orthorhombic PdTmAs (Pnma, orthorhombic), electron carriers | r2SCAN+SOC (remark: The undoped crystal's own electrons and holes change the coefficient by 10 μV/K or more up to 10¹⁹ per cm³ at 300 K, up to 10²⁰ at 600 K and up to 10²⁰ at 900 K, and the second set's often at heavier doping and lower temperature too. Those values hang on the gap, and on giving electrons and holes the same relaxation time. r2SCAN usually makes a gap too narrow. In the DFT code and without spin-orbit coupling, HSE06 gives these bands no gap) | thermoelectric power (TEP) at 300 K with doping of 1e+18 per cubic centimetre -12 μV/K | thermoelectric power (TEP) at 300 K with doping of 1e+19 per cubic centimetre -108 μV/K | thermoelectric power (TEP) at 300 K with doping of 1e+20 per cubic centimetre -108 μV/K | thermoelectric power (TEP) at 300 K with doping of 1e+21 per cubic centimetre -45 μV/K
GaZr2(PO4)3 (R-3c), holes | r2SCAN+SOC (remark: The holes are so heavy that they may hop rather than move in bands, which the calculation assumes) | thermoelectric power (TEP) at 300 K with doping of 1e+18 per cubic centimetre 718 μV/K | thermoelectric power (TEP) at 300 K with doping of 1e+19 per cubic centimetre 520 μV/K | thermoelectric power (TEP) at 300 K with doping of 1e+20 per cubic centimetre 323 μV/K | thermoelectric power (TEP) at 300 K with doping of 1e+21 per cubic centimetre 132 μV/K
monoclinic AgSr2SbO6 (P21/c, monoclinic), electron carriers | HSE06+SOC | thermoelectric power (TEP) at 300 K with doping of 1e+18 per cubic centimetre -763 μV/K | thermoelectric power (TEP) at 300 K with doping of 1e+19 per cubic centimetre -564 μV/K | thermoelectric power (TEP) at 300 K with doping of 1e+20 per cubic centimetre -366 μV/K | thermoelectric power (TEP) at 300 K with doping of 1e+21 per cubic centimetre -164 μV/K
InGa7Sb8 (F-43m), holes | r2SCAN+SOC (remark: The undoped crystal's own electrons and holes change the coefficient by 10 μV/K or more up to 10¹⁸ per cm³ at 300 K, up to 10¹⁹ at 600 K and up to 10¹⁹ at 900 K, and the second set's often at heavier doping and lower temperature too. Those values, of which some even have their sign reversed, hang on the gap, and on giving electrons and holes the same relaxation time. r2SCAN usually makes a gap too narrow. HSE06 gives these bands a gap of 0.42 eV) | thermoelectric power (TEP) at 300 K with doping of 1e+18 per cubic centimetre 178 μV/K | thermoelectric power (TEP) at 300 K with doping of 1e+19 per cubic centimetre 196 μV/K | thermoelectric power (TEP) at 300 K with doping of 1e+20 per cubic centimetre 67 μV/K
Sr2Sb2O7 weberite, electron carriers | HSE06+SOC | thermoelectric power (TEP) at 300 K with doping of 1e+18 per cubic centimetre -352 μV/K | thermoelectric power (TEP) at 300 K with doping of 1e+19 per cubic centimetre -167 μV/K | thermoelectric power (TEP) at 300 K with doping of 1e+20 per cubic centimetre -47 μV/K
orthorhombic Ru2Si3 (Pbcn, orthorhombic), electron carriers | r2SCAN+SOC (remark: The undoped crystal's own electrons and holes change the coefficient by 10 μV/K or more up to 10¹⁸ per cm³ at 600 K and up to 10¹⁹ at 900 K, and the second set's often at heavier doping and lower temperature too. Those values, of which some even have their sign reversed, hang on the gap, and on giving electrons and holes the same relaxation time. HSE06 gives these bands a gap of 1.08 eV) | thermoelectric power (TEP) at 300 K with doping of 1e+18 per cubic centimetre -564 μV/K | thermoelectric power (TEP) at 300 K with doping of 1e+19 per cubic centimetre -367 μV/K | thermoelectric power (TEP) at 300 K with doping of 1e+20 per cubic centimetre -181 μV/K | thermoelectric power (TEP) at 300 K with doping of 1e+21 per cubic centimetre -43 μV/K
Ag2CdSnSeS3 (Cm), electrons | HSE06+SOC | thermoelectric power (TEP) at 300 K with doping of 1e+18 per cubic centimetre -256 μV/K | thermoelectric power (TEP) at 300 K with doping of 1e+19 per cubic centimetre -96 μV/K | thermoelectric power (TEP) at 300 K with doping of 1e+20 per cubic centimetre -27 μV/K
BaAs2F8 (C2/m), holes | r2SCAN+SOC | thermoelectric power (TEP) at 300 K with doping of 1e+18 per cubic centimetre 708 μV/K | thermoelectric power (TEP) at 300 K with doping of 1e+19 per cubic centimetre 510 μV/K | thermoelectric power (TEP) at 300 K with doping of 1e+20 per cubic centimetre 314 μV/K | thermoelectric power (TEP) at 300 K with doping of 1e+21 per cubic centimetre 132 μV/K